compound; symmetry; case; theory; volume per atom [A^3/atom]
Y₅Cu₄Ga; P4/mmm, No. 123; -; r²SCAN; 21
BaLi₂O₂; I4₁/amd, No. 141; -; WC; 16
Pd₂AuTe₆; P3̄1m, No. 162; P3̄1m ordering, 67% unlike pairs; GGA-PBEsol; 24
Mg₂Be₃Se₄Te; Imm2, No. 44; -; GGA-PBEsol; 21